- CdAuF5 (P-1), -1.5% biaxial strain in the (001) plane: DFT-HSE06 maximum first-shell bond length around gold 1.923 Å